monoclinic MnCu$_{2}$Zn$_{6}$ [C2/m, #12] by r²SCAN (remark: not the ground state) -> DOS near E$_{F}$ (about ±0.2 eV) 0.329 states/eV per atom, spin polarization ratio near the Fermi energy -27.99 %, VRH shear modulus G 33.42 GPa, E$_{VRH}$ 90.91 GPa, highest spin magnetic moment among all atomic sites 3.861 μ_B, Poisson's ratio (Voigt–Reuss–Hill average) 0.360
tetragonal Fe$_{5}$CoNi$_{4}$ (110) [P4/m, #83], 7.9 Å slab by PBEsol -> DOS near E$_{F}$ (about ±0.2 eV) 0.974 states/eV per atom, spin polarization ratio near the Fermi energy -57.66 %, highest spin magnetic moment among all atomic sites 2.979 μ_B
rhombohedral NiAgCu$_{5}$ (11$\bar{2}$0) [R3m, #160], 6.5 Å slab by PBEsol -> DOS near E$_{F}$ (about ±0.2 eV) 0.507 states/eV per atom, spin polarization ratio near the Fermi energy -21.63 %, highest spin magnetic moment among all atomic sites 0.466 μ_B
tetragonal VIr$_{3}$In$_{2}$ (101) [P4/mmm, #123], 8.4 Å slab by r²SCAN -> DOS near E$_{F}$ (about ±0.2 eV) 0.692 states/eV per atom
Y4Ga2O [I4/mmm], (100) surface, 9.0 Å film by r²SCAN+D3(BJ) -> DOS near E$_{F}$ (about ±0.2 eV) 0.589 states/eV per atom
RhCo$_{3}$Pt, (11$\bar{2}$0) slab, ~8 Å thick, outermost Rh replaced by Cu by r²SCAN -> DOS near E$_{F}$ (about ±0.2 eV) 0.830 states/eV per atom, spin polarization ratio near the Fermi energy -60.33 %, highest spin magnetic moment among all atomic sites 2.145 μ_B
rhombohedral NiCu$_{2}$Al [R3m, #160] by N12 -> DOS near E$_{F}$ (about ±0.2 eV) 0.416 states/eV per atom, average electron speed at the Fermi level 5.741 10⁵ m/s
tetragonal CoCu$_{2}$ (001) [I4/mmm, #139], 16.5 Å slab by PBEsol -> DOS near E$_{F}$ (about ±0.2 eV) 0.874 states/eV per atom, spin polarization ratio near the Fermi energy -62.52 %, highest spin magnetic moment among all atomic sites 1.597 μ_B
orthorhombic Y$_{3}$RhPd$_{2}$InSn$_{2}$ (110) [Amm2, #38], 7.1 Å slab by HISS -> DOS near E$_{F}$ (about ±0.2 eV) 0.289 states/eV per atom
tetragonal Ba$_{4}$SrZn$_{5}$ (101) [P4/mmm, #123], 11.6 Å slab by r²SCAN (remark: doubtful) -> DOS near E$_{F}$ (about ±0.2 eV) 0.835 states/eV per atom
monoclinic Y$_{8}$Zn$_{2}$In (010) [C2/m, #12], 7.7 Å slab by r²SCAN -> DOS near E$_{F}$ (about ±0.2 eV) 1.271 states/eV per atom
AgSeO3 [P21/m] by HSE06+D3(BJ) -> DOS near E$_{F}$ (about ±0.2 eV) 0.374 states/eV per atom
tetragonal Sc$_{4}$FeRh$_{3}$ [I4/mmm, #139] by HSE06 -> DOS near E$_{F}$ (about ±0.2 eV) 0.273 states/eV per atom
Fe$_{2}$PtAu, (110) slab, ~8 Å thick, outermost Au replaced by Li by r²SCAN -> DOS near E$_{F}$ (about ±0.2 eV) 0.595 states/eV per atom, spin polarization ratio near the Fermi energy -58.72 %, highest spin magnetic moment among all atomic sites 3.270 μ_B
Fe$_{5}$Ni$_{6}$Ge, (001) slab, thickness t ≈ 10 Å (ordered-cell indices), Mn substitution at the outermost Fe sites by PBEsol -> DOS near E$_{F}$ (about ±0.2 eV) 0.777 states/eV per atom, spin polarization ratio near the Fermi energy -29.51 %, highest spin magnetic moment among all atomic sites 3.797 μ_B
tetragonal CaLa$_{2}$Pt$_{2}$ [P4/mbm, #127] by PBEsol -> DOS near E$_{F}$ (about ±0.2 eV) 0.789 states/eV per atom, VRH shear modulus G 19.60 GPa, E$_{VRH}$ 53.99 GPa, C$_{11}$ 86.84 GPa, C$_{12}$ 66.08 GPa, C$_{13}$ 62.06 GPa
tetragonal Ir$_{5}$CoAl$_{4}$ (110) [P4/mmm, #123], 6.3 Å slab by HISS -> DOS near E$_{F}$ (about ±0.2 eV) 0.331 states/eV per atom, spin polarization ratio near the Fermi energy -15.56 %, highest spin magnetic moment among all atomic sites 2.527 μ_B
cubic La$_{3}$Sb (111) [Pm$\bar{3}$m, #221], 8.5 Å slab by PBEsol -> DOS near E$_{F}$ (about ±0.2 eV) 1.415 states/eV per atom
Ta2Nb2CN [P3m1], (11-20) surface, 9.3 Å film by BEEF-vdW -> DOS near E$_{F}$ (about ±0.2 eV) 0.685 states/eV per atom
orthorhombic Co$_{2}$C (001) [Pnnm, #58], 5.7 Å slab by PBEsol -> DOS near E$_{F}$ (about ±0.2 eV) 1.284 states/eV per atom, spin polarization ratio near the Fermi energy -55.90 %, highest spin magnetic moment among all atomic sites 1.009 μ_B
hexagonal Au$_{7}$Cu$_{2}$ (10$\bar{1}$0) [P$\bar{6}$2m, #189], 20.0 Å slab by vdW-DF-cx -> DOS near E$_{F}$ (about ±0.2 eV) 0.264 states/eV per atom
fluorite-type NpH$_{2}$ (111), 8.9 Å slab by rVV10 (remark: not the ground state) -> DOS near E$_{F}$ (about ±0.2 eV) 0.892 states/eV per atom, spin polarization ratio near the Fermi energy 72.83 %, highest spin magnetic moment among all atomic sites 3.024 μ_B
tetragonal Co$_{3}$Pt$_{4}$Ni (100) [I4/mmm, #139], 9.4 Å slab by EV93 -> DOS near E$_{F}$ (about ±0.2 eV) 1.145 states/eV per atom, spin polarization ratio near the Fermi energy -66.48 %, highest spin magnetic moment among all atomic sites 2.169 μ_B
cubic TaSn (001) [P2$_{1}$3, #198], 13.5 Å slab by optB88-vdW -> DOS near E$_{F}$ (about ±0.2 eV) 0.520 states/eV per atom